the study of doping limits (r2SCAN, against HSE06's band edges) gives PbTi₂O₆ (Pbcn, No. 60) a lowest Fermi level attainable by p-type doping, referenced to the VBM of 1.23 eV and a CBM energy minus n-type Fermi-level pinning energy of 0.61 eV.

the study of doping limits (r2SCAN+rVV10, against HSE06's band edges) gives CaIn₂Se₄ (R3̄m, No. 166) a lowest Fermi level attainable by p-type doping, referenced to the VBM of 0.96 eV, a CBM energy minus n-type Fermi-level pinning energy of -1.11 eV and a max(n-type doping limit below CBM, p-type doping limit above VBM) of 0.96 eV.

the study of doping limits (r2SCAN+rVV10, against HSE06's band edges) gives wurtsalt ZnZrN2 (P3m1) a lowest Fermi level attainable by p-type doping, referenced to the VBM of 1.12 eV and a CBM energy minus n-type Fermi-level pinning energy of 1.03 eV.

the study of doping limits (r2SCAN, against HSE06's band edges) gives Bi₁₄Mo₅O₃₆ (C2, No. 5) a lowest Fermi level attainable by p-type doping, referenced to the VBM of 1.64 eV.

the study of doping limits (r2SCAN, against HSE06's band edges) gives perovskite LuGaO₃ (Pnma, No. 62) a lowest Fermi level attainable by p-type doping, referenced to the VBM of 1.11 eV and a CBM energy minus n-type Fermi-level pinning energy of 1.13 eV.

the study of doping limits (r2SCAN+rVV10, against HSE06's band edges) gives ordered ZnTe₀.₅S₀.₅ (I4̄2d, No. 122) a lowest Fermi level attainable by p-type doping, referenced to the VBM of -0.43 eV, a CBM energy minus n-type Fermi-level pinning energy of 0.33 eV and a lesser of the p-type doping limit above E_V and the n-type doping limit below E_C of -0.43 eV.

the study of doping limits (r2SCAN+rVV10, against HSE06's band edges) predicts that ordered HgSe₀.₂₅S₀.₇₅ (C2, No. 5) has a lowest Fermi level attainable by p-type doping, referenced to the VBM of 0.11 eV and a CBM energy minus n-type Fermi-level pinning energy of 0.15 eV.

the study of doping limits (r2SCAN, against HSE06's band edges) predicts that calcium nitride bromide (Ca₂NBr) (R3̄m, No. 166) has a lowest Fermi level attainable by p-type doping, referenced to the VBM of 0.93 eV and a CBM energy minus n-type Fermi-level pinning energy of -0.29 eV.

the study of doping limits (r2SCAN, against HSE06's band edges) gives Cu₂CdSnTe₂S₂ (C2, No. 5) a lowest Fermi level attainable by p-type doping, referenced to the VBM of 0.16 eV, a CBM energy minus n-type Fermi-level pinning energy of 0.22 eV and a lesser of the p-type doping limit above E_V and the n-type doping limit below E_C of 0.16 eV.

the study of doping limits (r2SCAN+rVV10, against HSE06's band edges) gives Sn2GeO6 (P42/mnm) a lowest Fermi level attainable by p-type doping, referenced to the VBM of 0.65 eV and a CBM energy minus n-type Fermi-level pinning energy of -1.98 eV.

the study of doping limits (r2SCAN, against HSE06's band edges) gives Ga2GeTe (I-42d) a lowest Fermi level attainable by p-type doping, referenced to the VBM of -0.16 eV and a CBM energy minus n-type Fermi-level pinning energy of 0.28 eV.

the study of doping limits (r2SCAN+rVV10, against HSE06's band edges) predicts that chalcopyrite CuInS2 (I-42d) has a lowest Fermi level attainable by p-type doping, referenced to the VBM of -0.19 eV and a CBM energy minus n-type Fermi-level pinning energy of -0.201 eV.

the study of doping limits (r2SCAN, against HSE06's band edges) predicts that Ag₂CdSiTeSe₃ (P1, No. 1) has a lowest Fermi level attainable by p-type doping, referenced to the VBM of 0.38 eV, a CBM energy minus n-type Fermi-level pinning energy of 0.49 eV and a max(n-type doping limit below CBM, p-type doping limit above VBM) of 0.49 eV.

the study of doping limits (r2SCAN, against HSE06's band edges) predicts that Ti₃GeO₈ (Cmmm, No. 65) has a lowest Fermi level attainable by p-type doping, referenced to the VBM of 1.26 eV and a CBM energy minus n-type Fermi-level pinning energy of -0.03 eV.

the study of doping limits (r2SCAN, against HSE06's band edges) predicts that Ba₃ZnO₄ (R3̄c, No. 167) has a lowest Fermi level attainable by p-type doping, referenced to the VBM of 0.52 eV.

the study of doping limits (r2SCAN, against HSE06's band edges) predicts that Cu₂InAlSe₄ (I4̄, No. 82) has a lowest Fermi level attainable by p-type doping, referenced to the VBM of -0.13 eV, a CBM energy minus n-type Fermi-level pinning energy of 0.38 eV and a max(n-type doping limit below CBM, p-type doping limit above VBM) of 0.38 eV.

the study of doping limits (r2SCAN+rVV10, against HSE06's band edges) predicts that CsAlSe₂ (C2/c, No. 15) has a lowest Fermi level attainable by p-type doping, referenced to the VBM of -0.58 eV and a CBM energy minus n-type Fermi-level pinning energy of 0.23 eV.

the study of doping limits (r2SCAN, against HSE06's band edges) predicts that arsenopyrite iron arsenic sulfide has a lowest Fermi level attainable by p-type doping, referenced to the VBM of 0.19 eV and a CBM energy minus n-type Fermi-level pinning energy of 0.20 eV.

the study of doping limits (r2SCAN+rVV10, against HSE06's band edges) gives Ga4SnSb2Se (I-4) a lowest Fermi level attainable by p-type doping, referenced to the VBM of 0.23 eV and a CBM energy minus n-type Fermi-level pinning energy of 0.38 eV.

the study of doping limits (r2SCAN+rVV10, against HSE06's band edges) predicts that LaGeSe₃ (P2₁/c, No. 14) has a lowest Fermi level attainable by p-type doping, referenced to the VBM of 0.15 eV.

the study of doping limits (r2SCAN+rVV10, against HSE06's band edges) predicts that LiGeSbTe₃ (P1, No. 1) has a lowest Fermi level attainable by p-type doping, referenced to the VBM of 0.10 eV and a CBM energy minus n-type Fermi-level pinning energy of 0.21 eV.

the study of doping limits (r2SCAN, against HSE06's band edges) gives ordered ZnTe₀.₂Se₀.₈ (I4̄, No. 82) a lowest Fermi level attainable by p-type doping, referenced to the VBM of -0.29 eV, a CBM energy minus n-type Fermi-level pinning energy of -0.05 eV and a lesser of the p-type doping limit above E_V and the n-type doping limit below E_C of -0.29 eV.

the study of doping limits (r2SCAN+rVV10, against HSE06's band edges) predicts that Ga₄SnSb₂S (I4̄2m, No. 121) has a lowest Fermi level attainable by p-type doping, referenced to the VBM of 0.22 eV, a CBM energy minus n-type Fermi-level pinning energy of 0.48 eV and a lesser of the p-type doping limit above E_V and the n-type doping limit below E_C of 0.22 eV.

the study of doping limits (r2SCAN+rVV10, against HSE06's band edges) gives Cd4TeSe3 (I-42m) a lowest Fermi level attainable by p-type doping, referenced to the VBM of -0.06 eV and a CBM energy minus n-type Fermi-level pinning energy of -0.768 eV.

the study of doping limits (r2SCAN+rVV10, against HSE06's band edges) predicts that ordered Mg₀.₂Hg₀.₈Te (I4̄, No. 82) has a lowest Fermi level attainable by p-type doping, referenced to the VBM of -0.08 eV and a CBM energy minus n-type Fermi-level pinning energy of -0.28 eV.

the study of doping limits (r2SCAN, against HSE06's band edges) predicts that Ca₂LaTaO₆ (P2₁, No. 4) has a lowest Fermi level attainable by p-type doping, referenced to the VBM of 2.05 eV, a CBM energy minus n-type Fermi-level pinning energy of 1.29 eV and a lesser of the p-type doping limit above E_V and the n-type doping limit below E_C of 1.29 eV.

the study of doping limits (r2SCAN+rVV10, against HSE06's band edges) predicts that K2Te3 (Pnma) has a lowest Fermi level attainable by p-type doping, referenced to the VBM of -0.51 eV.

the study of doping limits (r2SCAN+rVV10, against HSE06's band edges) predicts that Zn4SeS3 (I-42m) has a lowest Fermi level attainable by p-type doping, referenced to the VBM of -0.33 eV and a CBM energy minus n-type Fermi-level pinning energy of 0.12 eV.

the study of doping limits (r2SCAN+rVV10, against HSE06's band edges) predicts that ScSbS₃ (P2₁/m, No. 11) has a lowest Fermi level attainable by p-type doping, referenced to the VBM of -0.47 eV.

the study of doping limits (r2SCAN, against HSE06's band edges) gives Na₂BaTa₂O₇ (I4/mmm, No. 139) a lowest Fermi level attainable by p-type doping, referenced to the VBM of 1.89 eV.

the study of doping limits (r2SCAN, against HSE06's band edges) gives La₃BiO₆ (I2₁3, No. 199) a lowest Fermi level attainable by p-type doping, referenced to the VBM of 0.72 eV and a CBM energy minus n-type Fermi-level pinning energy of 2.06 eV.

the study of doping limits (r2SCAN, against HSE06's band edges) gives Ga₂SiTe (I4̄2d, No. 122) a lowest Fermi level attainable by p-type doping, referenced to the VBM of 0.06 eV and a CBM energy minus n-type Fermi-level pinning energy of 0.49 eV.